At the DFT-r2SCAN level, Sc4Rh5Al in No. 123 (remark: metallic, and in good metals electrons carry most of the heat) shows a ratio of bulk to shear moduli (K/G) of 2.28, a longitudinal speed of sound of 5.81 km/s, a shear-wave speed c_s of 3.06 km/s, an average sound speed v_avg of 3.42 km/s, a Debye temperature θ_D of 405 K and a glass limit of κ_lat of 1.1 W m-1 K-1.
At the DFT-r2SCAN level, Sc4Mg3 in No. 139 (remark: metallic, and in good metals electrons carry most of the heat) shows a ratio of bulk to shear moduli (K/G) of 1.52, a longitudinal speed of sound of 6.11 km/s, a shear-wave speed c_s of 3.62 km/s, an average sound speed v_avg of 4.01 km/s, a Debye temperature θ_D of 414 K and a glass limit of κ_lat of 0.90 W m-1 K-1.
At the DFT-r2SCAN level, Rh2AlSi in No. 63 (remark: metallic, and in good metals electrons carry most of the heat) shows a ratio of bulk to shear moduli (K/G) of 2.77, a longitudinal speed of sound of 6.18 km/s, a shear-wave speed c_s of 3.05 km/s, an average sound speed v_avg of 3.43 km/s, a Debye temperature θ_D of 429 K and a glass limit of κ_lat of 1.2 W m-1 K-1.
According to DFT-r2SCAN, IrAuIn4 in No. 123 (remark: metallic, and in good metals electrons carry most of the heat) has a ratio of bulk to shear moduli (K/G) of 3.33, a longitudinal speed of sound of 3.59 km/s, a shear-wave speed c_s of 1.66 km/s, an average sound speed v_avg of 1.87 km/s, a Debye temperature θ_D of 198 K and a glass limit of κ_lat of 0.48 W m-1 K-1.
According to r²SCAN+rVV10, CaMg2SbAs in P3m1 has a ratio of bulk to shear moduli (K/G) of 1.44, a longitudinal speed of sound of 5.07 km/s, a shear-wave speed c_s of 3.05 km/s, an average sound speed v_avg of 3.37 km/s, a Debye temperature θ_D of 341 K and a glass limit of κ_lat of 0.72 W m-1 K-1.
At the DFT-r2SCAN level, CuGa4 in No. 65 (remark: metallic, and in good metals electrons carry most of the heat) shows a ratio of bulk to shear moduli (K/G) of 4.95, a longitudinal speed of sound of 3.85 km/s, a shear-wave speed c_s of 1.53 km/s, an average sound speed v_avg of 1.74 km/s, a Debye temperature θ_D of 201 K and a glass limit of κ_lat of 0.58 W m-1 K-1.
According to DFT-r2SCAN, LaAg6In6 in No. 71 (remark: metallic, and in good metals electrons carry most of the heat) has a ratio of bulk to shear moduli (K/G) of 2.07, a longitudinal speed of sound of 3.80 km/s, a shear-wave speed c_s of 2.06 km/s, an average sound speed v_avg of 2.30 km/s, a Debye temperature θ_D of 247 K and a glass limit of κ_lat of 0.57 W m-1 K-1.
At the DFT-r2SCAN level, Na3Mg2US6 in No. 12 shows a ratio of bulk to shear moduli (K/G) of 1.66, a longitudinal speed of sound of 5.00 km/s, a shear-wave speed c_s of 2.89 km/s, an average sound speed v_avg of 3.20 km/s, a Debye temperature θ_D of 347 K and a glass limit of κ_lat of 0.79 W m-1 K-1.